Computed values

When In2SnTe in I-42d is calculated with r2SCAN+rVV10, the electron eff. mass (ab plane) is 0.020 m_0 and the me*[001] is 0.018 m_0. When RbGaPH in P3m1 is calculated with r²SCAN, the electron eff. mass (ab plane) is 0.13 m_0 and the me*[001] is 0.56 m_0. When IO3 in P-1 is calculated with r2SCAN+rVV10, the me* at 3° from [011] is 0.41 m_0, the me* at 4° from [01−1] is 0.64 m_0 and the effective electron mass at 4° to the a* axis is 4.6 m_0. We ran r2SCAN+rVV10 on Mg3In2Cl8 in C2/m and found that its effective mass of electrons along the crystallographic b axis is 1.6 m_0, its electron mass 23° off the ab-plane normal is 2.0 m_0 and its me* at 3° from [10−1] is 3.7 m_0. When C4H10CuN2O4 in C2/m is calculated with r2SCAN+rVV10, the electron effective mass in a direction tilted 3 degrees from the a axis is 14 m_0 and the effective mass of electrons along the crystallographic b axis is 42 m_0. When AgCr5S8 in P21/m is calculated with r²SCAN, the effective mass of electrons along the crystallographic b axis is 2.4 m_0, the me* at 13° from [10−1] is 5.7 m_0 and the me* at 26° from [101] is 7.6 m_0. When Zr2RuPdBi2 in I-42d is calculated with r²SCAN, the electron eff. mass (ab plane) is 0.68 m_0 and the me*[001] is 1.2 m_0. When Li2Fe4O3F8 in P-1 is calculated with r2SCAN+U, the electron effective mass at 2° from the c axis is 31 m_0. We ran r²SCAN on rhombohedral CsPbF3 and found that its electron eff. mass (ab plane) is 1.1 m_0 and its me*[001] is 0.76 m_0. When Ba3SiSe5 in Pnma is calculated with r2SCAN+rVV10, the effective mass of electrons along the crystallographic b axis is 0.49 m_0, the me*[001] is 1.3 m_0 and the conduction-band effective mass along a is 1.7 m_0. When MgNiPdF6 in P42nm is calculated with r2SCAN+U, the electron eff. mass (ab plane) is 6.9 m_0. When Cs3Ca2MgCl9 in P-3m1 is calculated with r2SCAN+rVV10, the electron eff. mass (ab plane) is 0.91 m_0 and the me*[001] is 0.93 m_0. We ran r2SCAN+rVV10 on NaAgUSe3 in Cmcm and found that its me*[001] is 4.3 m_0, its effective mass of electrons along the crystallographic b axis is 28 m_0 and its conduction-band effective mass along a is 43 m_0. When RhTe6I3 in R-3c is calculated with r2SCAN+rVV10, the electron eff. mass (ab plane) is 0.49 m_0 and the me*[001] is 0.19 m_0. We ran r²SCAN on Zr3O3N2 in Cmcm and found that its conduction-band effective mass along a is 0.41 m_0, its me*[001] is 3.0 m_0 and its effective mass of electrons along the crystallographic b axis is 4.0 m_0. When SrLaON in Pmma is calculated with r²SCAN, the me*[001] is 0.30 m_0, the effective mass of electrons along the crystallographic b axis is 0.41 m_0 and the conduction-band effective mass along a is 0.68 m_0.